Within r²SCAN, SrYSi4N7 (space group P63mc) is found to have a calculated smallest direct gap of 3.57 eV.

Within HSE, triclinic SrVMoO6 (space group P1) is found to have a calculated smallest direct gap of 2.62 eV.